According to DFT-PBEsol, ScTaO4 (P-1) (remark: without LO-TO splitting) has a highest phonon wavenumber at q = 0 (without LO–TO splitting) of 790 1/cm.
At the DFT-PBEsol level, Fe2Co3Pd3 (R-3m) shows a crystallographic density Dx of 10.10 g/cm3, an average distance from each atom to its closest neighbor of 2.423 angstrom, a lattice parameter along the a axis of 4.146 angstrom, a cell length c of 20.13 angstrom and a mean distance between the palladium site and the 14 closest atoms of 2.698 angstrom.
According to DFT-r2SCAN, Al3P2As (Imm2) has a volume of 21.2 Å^3/atom.
According to MACE-MPA-0 (machine-learned potential), BaSnZr2O6 (Pmm2) (remark: without LO-TO splitting) has a highest phonon wavenumber at q = 0 (without LO–TO splitting) of 669 1/cm.